DFT results

According to LAK ΔSCF on r²SCAN geometries, a Mo atom (bonded to 1 O at 2.13 Å, 1 B at 2.17 Å and 8 Mo at 2.46 to 3.01 Å; bonded to the added B; 0.3 Å into the electrode from the electrode's outer plane) at interstitial B (1.2 Å outside the electrode's outer plane) in a stack of Mo(110)/a-Al<sub>2</sub>O<sub>3</sub>/Mo(110) stack with 6.2 extra O atoms per nm² (remark: atoms' shifts narrowly missed their lab check; one small model of the interface; the stack has a lower, rebuilt form; includes a wider rearrangement of the stack; atoms move off their sites) has a core-level Mo 3d binding-energy shift (relative to the same atom without the defect) of -0.53 eV.